Simulation summary

When a C_O center in monoclinic zirconium(IV) oxide [P21/c] (charge +2, spin 1, on the O site with 3 Zr at a mean 2.09 Å, about C1 symmetry, nucleus: Zr with 6 O at 2.09 to 2.26 Å and 1 C at 2.37 Å, 2.37 Å from the atom with the most spin) is calculated with DD-PBE0 on HSE06 geometries (remark: this charge is never the stable one; the ground state is unsure; the isotropic part is numerically unsure by about 3 MHz; the isotropic part lacks core polarization), the isotropic ⁹¹Zr hyperfine coupling a is -36.7 MHz.
We ran PBEsol on HSE06 geometries on an Al_Zr center in ordered Hf0.5Zr0.5O2 [Pc] (polar orthorhombic phase, Hf and Zr in alternate (001) planes, charge 0, spin 1/2, about C1 symmetry, nucleus: Zr with 7 O at 2.03 to 2.31 Å, 4.79 Å from the atom with the most spin) (remark: a lower, rearranged state exists; the isotropic part is numerically unsure by about 3 MHz; the isotropic part lacks core polarization) and found that its isotropic ⁹¹Zr hyperfine coupling a is -2.58 MHz.